{"formula": "SiH2I2* dissociation into SiHI2* and H* on Si-terminated NiSi2(111) with 8.7 preadsorbed Cl atoms per nm²", "case": "lateral cell area: 1.15 nm²", "xc": "RPBE//rev-vdW-DF2", "remark": "the surface itself rearranges; the layer rearranges into a higher form than its reference, and a lower one may exist; the reactant is unbound in this method, so this means little", "activation barrier from the adsorbed reactant [eV]": 3.28}
{"formula": "wurtzite AlN", "sg": "P63mc", "case": "Be on Al's site next to Y on Al's site, in its lowest form at each charge", "xc": "r²SCAN", "remark": "its two charges lie on unlike sites or axes; not checked against measurements", "transition level above valence band (0/-1) [eV]": 0.70, "pressure coefficient of the transition level's height above the valence band (0/-1) [meV/GPa]": 10, "pressure coefficient of the transition level's depth below the conduction band (0/-1) [meV/GPa]": 32}
{"formula": "2×1-reconstructed Si(100) slab with both atoms of every dimer singly H-terminated", "case": "O atom (in C5HCuF6O2; bonded to C and Cu; one of 2 alike) of the adsorbed product of the step Si-H* + Cu(hfac)2 → Si-Cu(hfac)* + Hhfac, surface coverage 0.85 nm⁻²", "xc": "HSE06 ΔSCF on r²SCAN+rVV10 geometries", "remark": "its lab check passed, but had no case like this; the product may have lower forms; less sure, as electrons probably drifted into a level that the hole pulls down", "core-level O 1s binding energy (from the vacuum level of the adsorbate-free surface, calibrated to one measured line) [eV]": 536.17}
{"formula": "a-Al2O3-coated a-InGaZnO4", "case": "O atom (bonded to 3 Al at 1.80 to 1.91 Å; 1.9 Å from the defect's centre; 5.2 Å into the amorphous Al2O3 from the interface) at an O vacancy with added 2 F (charge 0; 5.6 Å into the amorphous Al2O3 from the interface) in a stack", "xc": "HSE06 ΔSCF", "remark": "atoms' shifts narrowly missed their lab check; one small model of the interface", "core-level O 1s binding-energy shift (relative to the mean line inside the amorphous Al2O3 without the defect) [eV]": 0.65}
{"formula": "Mo3Al", "sg": "Pm-3n", "case": "La on Mo's site, rich limits set by the pure elements or spontaneous vacancies, ignoring other compounds", "xc": "RPBE on r²SCAN geometries", "remark": "not checked against measurements", "solution energy (Mo-rich, La from bulk La) [eV]": 3.75, "solution energy (Al-rich, La from bulk La) [eV]": 3.45}
{"formula": "hydroxylated m-ZrO2(001) slab carrying 7.5 bridging OH groups per square nanometre", "case": "reaction O-Ti(OiPr)3* + H2O → O-Ti(OH)(OiPr)2* + iPrOH (co-reactant's ligand exchange; following O-H* + Ti(OiPr)4 → O-Ti(OiPr)3* + iPrOH; the grafted Ti is bonded to two O and one OH of the surface), lateral cell size 1.07 nm²", "xc": "r²SCAN+rVV10", "length of the new Ti-O bond in the product [Å]": 2.02}
{"formula": "antimony telluride", "case": "primary Sb recoil, tetradymite structure, site with 6 Te neighbours, 140 atoms, T = 0 K, r2SCAN+rVV10 lattice, knock-on along [-0.07 1 -0.93 -0.04] at 44° to the closest bond direction, path passing 2.0 Å from the Sb atom 3.8 Å ahead, one run, E_PKA = 9.95 eV", "xc": "r²SCAN molecular dynamics", "kinetic energy of the struck atom (at 79.49 fs) [eV]": 3.28, "kinetic energy of the struck atom (at 114.15 fs) [eV]": 0.93, "kinetic energy of the struck atom (at 173.26 fs) [eV]": 0.01, "kinetic energy of the struck atom (at 255.76 fs) [eV]": 0.12, "kinetic energy of the struck atom (at 383.26 fs) [eV]": 0.20, "kinetic energy of the struck atom (at 578.26 fs) [eV]": 0.73}
{"formula": "reaction Ru(acac)2(CO)2* → Ru(acac)(CO)2* + acac* on Ru(10-15)", "case": "acac: acetylacetonate", "xc": "RPBE//rev-vdW-DF2", "remark": "this method puts whole depositions too far uphill", "reaction energy (each species adsorbed separately) [eV]": -2.48}
{"formula": "reconstructed hydroxylated tetragonal SrTiO3(001), SrO-terminated, with OH bridging two Sr and lattice OH, after replacing 6.6 OH per nm² by F", "case": "removal of one surface atom as SrF2(g), A = 1.21 nm² per surface cell", "xc": "rev-vdW-DF2//r²SCAN+rVV10", "remark": "not checked against measurements; an upper bound", "removal energy (at the easiest site found, with any ligands taken from the surface) [eV]": 3.92}
{"formula": "Si0.5Ge0.5(100)-2×1 with one H saturating the dangling bond of each dimer atom", "case": "etch step (*Ge)(*Si)(*SiH)GeH + HF(g) → (*Si)(*SiH)GeHF + *GeH (HF breaking the Ge-Ge back bond), reacting Ge with initial Ge–H 1.54 Å, Ge–Si 2.40 and 2.46 Å and Ge–Ge 2.44 Å, 2.44 Å bond cleaved, 1.22 nm² supercell", "xc": "HSE06-D3(BJ)//r²SCAN+rVV10 with a ωB97M-V cluster correction", "remark": "not checked against measurements; one random arrangement of the alloy", "adsorption energy before reaction (negative if bound) [eV]": -0.18, "reaction energy (from the separated reactants to the product) [eV]": 0.49}
{"formula": "the reaction CHOH* → COH* + H* on Rh(100)", "xc": "harmonic transition-state theory on rev-vdW-DF2", "remark": "this method missed its lab check on barriers", "log10 of the forward rate constant in s⁻¹ (200 °C)": 11.9, "log10 of the forward rate constant in s⁻¹ (300 °C)": 12.1, "log10 of the forward rate constant in s⁻¹ (400 °C)": 12.2, "log10 of the backward rate constant in s⁻¹ (300 °C, per site at unit coverages)": 3.8}
{"formula": "a-SiO2 terminated by OH at an areal density of 4.1 nm⁻²", "case": "band of the twist of CH2 bonded to two C (mixed with the rock of CH3 bonded to C; bend of CH bonded to two C and Ru; one mode per cell) at the reacting site before the step O-H* + O-Ru(EtCp)* → (O)2Ru* + EtCpH (earlier: Ru(EtCp)(dmpd) binds at O-H and loses dmpd as Hdmpd; dmpd = 2,4-dimethylpentadienyl), A_cell = 1.5 nm²", "xc": "r²SCAN+rVV10", "remark": "one small patch, and a learned potential made the glass", "share of the named motion in the band [%]": 50}